Computed values

Within DD-PBE0 on HSE06 geometries, a vacancy of O in bixbyite In2O3 (Ia-3) (charge +1, spin 1/2, about C1 symmetry, nucleus: In with 6 O at 2.12 to 2.23 Å, 6.75 Å from the atom with the most spin) (remark: probably depends on the cell's size; the isotropic part lacks core polarization) is found to have a Fermi contact hyperfine parameter a of ¹¹⁵In of 155 MHz and a b(¹¹⁵In) (A∥ = a + 2b) of 1.25 MHz.

Within HSE06, the (Mg_Zn + Zn_Ga) complex in InGaZnO₄ (P2/m, #10) (Ga and Zn ordered in rows, charge 0, spin 1/2, about C1 symmetry, nucleus: In with 6 O at 2.16 to 2.21 Å, 4.61 Å from the atom with the most spin) (remark: the isotropic part lacks core polarization) is found to have a Fermi contact hyperfine parameter a of ¹¹⁵In of -12.4 MHz and a b(¹¹⁵In) (A∥ = a + 2b) of 0.45 MHz.

Within PBEsol on HSE06 geometries, the (In_Si + Oᵢ) complex in Si (charge 0, spin 1/2, about Cs symmetry, nucleus: In with 4 Si at 2.51 to 2.65 Å, part of the defect, 2.65 Å from the atom with the most spin) (remark: the isotropic part lacks core polarization) is found to have a Fermi contact hyperfine parameter a of ¹¹⁵In of -51.9 MHz and a b(¹¹⁵In) (A∥ = a + 2b) of 63.7 MHz.